DFT results

| Formula | Symmetry | Case | Method | Remark | Result |
|---|---|---|---|---|---|
| oxygen vacancy with incorporated hydrogen near the interface of amorphous SiO2 on amorphous InGaZnO4, model 2 | - | 0.4 Å into the amorphous SiO2 from interface 1 | r2SCAN meta-GGA | one site in one model; includes a wider rearrangement of the stack; not checked against measurements | binding energy E_b referenced to an isolated H atom, positive for a bound state, with the defect charge unchanged at +1 3.92 eV; binding energy E_b referenced to an isolated H atom, positive for a bound state, with the defect charge unchanged at 0 1.03 eV; energy released on binding a free H atom, with the Fermi level at the conduction-band minimum of amorphous InGaZnO4 3.04 eV |
| 6-atom In cluster on Ru(0001), with a full layer of H in fcc hollows | - | unreacted with the surface | RPBE | the same calculation in r2SCAN+rVV10 missed its lab check; a larger cell may hold a lower, longer shape | energy of the heaped or upright form less the flat-lying form 0.19 eV |
| MgGa2 | Pbam | r2SCAN structure, axes c < a < b | HSE06 hybrid DFT | - | v_F (Fermi-surface average) 9.09 ×10⁵ m/s |
| gas-phase dissociation TaF5(NCMe) → TaF4(NCMe) + F | - | NCMe: acetonitrile | r2SCAN-D4//ωB97X-D3(BJ) | not checked against measurements | bond strength (BDE, 0 K) 6.30 eV |